Computed values

* Ag2 Hg1 Se3 Si1 Te1 (#8): DFT (PBEsol) density of states within about 0.2 eV of the Fermi energy 0.065 states/eV per atom
* Cl6 Co1 Rh1 (#148): revTPSS density of states within about 0.2 eV of the Fermi energy 0.804 states/eV per atom, spin polarization around the Fermi energy -28.07 %, highest spin moment of any atom 2.524 μ_B
* Al3 Co2 Cu1 (#123): r2SCAN+rVV10 density of states within about 0.2 eV of the Fermi energy 0.367 states/eV per atom
* C1 Fe6 N2 (#162): rSCAN density of states within about 0.2 eV of the Fermi energy 0.895 states/eV per atom, spin polarization around the Fermi energy -30.89 %, highest spin moment of any atom 2.133 μ_B
* Cr5 Ge2 Ti1 (#115), at 12 gigapascals: DFT (PBEsol) density of states within about 0.2 eV of the Fermi energy 0.634 states/eV per atom
* P1 Te1 Y1 Zn1 (#166): DFT-LDA density of states within about 0.2 eV of the Fermi energy 0.061 states/eV per atom
* Co6 Ni1 Pt1 (#187): DFT (PBEsol) density of states within about 0.2 eV of the Fermi energy 0.704 states/eV per atom, spin polarization around the Fermi energy -51.44 %, highest spin moment of any atom 1.682 μ_B, MAE per atom (> 0 for easy axis) -0.006 meV per atom, K_MCA (> 0 for an easy axis) -0.083 MJ/m³, atomic orbital magnetic moment (most magnetic element) 0.066 μ_B
* Ga1 Ni5 P1 (#123), cell parameters taken from Pd₅GaP: r2SCAN+rVV10 density of states within about 0.2 eV of the Fermi energy 0.331 states/eV per atom
* SrFe2Se6 (P-31m), at 0.5 GPa: PBEsol+SOC (remark: doubtful: the cell's symmetry or starting geometry may have kept it from a lower structure) density of states within about 0.2 eV of the Fermi energy 0.768 states/eV per atom, highest spin moment of any atom 0.801 μ_B, largest orbital moment magnitude on any atom 0.057 μ_B
* AuIn2SnBi (P3m1): r2SCAN+rVV10 density of states within about 0.2 eV of the Fermi energy 0.462 states/eV per atom
* Sb4 Sc5 Te1 (#87): AM05 density of states within about 0.2 eV of the Fermi energy 0.277 states/eV per atom
* Heusler GdAg₂In, +6.75% [110]/[001] shear strain: DFT (PBEsol) density of states within about 0.2 eV of the Fermi energy 0.426 states/eV per atom, avg. Fermi velocity vF 5.989 10⁵ m/s, spin polarization around the Fermi energy -22.68 %, highest spin moment of any atom 7.010 μ_B, strain energy per atom 12.92 meV per atom, σ_shear 2.963 GPa